Formula, System, Functional, Remark, Result
"W_5/TiO₂(110) (rutile, clean surface)", "lowest-energy structure found, unreacted with the surface", rev-vdW-DF2, the same calculation in r2SCAN+rVV10 missed its lab check; rests on an intact structure that is metastable against reacting with the surface; depends on the slab's thickness, binding energy per atom against isolated adatoms (positive if bound) 1.95 eV; energy to detach one atom as an isolated adatom 3.40 eV; energy to split into adsorbed clusters of 3 and 2 atoms 4.42 eV
2-atom Re nucleus on an Al(111) substrate, "lowest-energy structure found, unreacted with the surface", r2SCAN+rVV10, this method missed its lab check; rests on an intact structure that is metastable against reacting with the surface, binding energy per atom against isolated adatoms (positive if bound) 0.94 eV; energy to detach one atom as an isolated adatom 1.88 eV; energy per atom relative to the bulk metal 2.90 eV; binding energy per atom against free atoms (positive if bound) 5.06 eV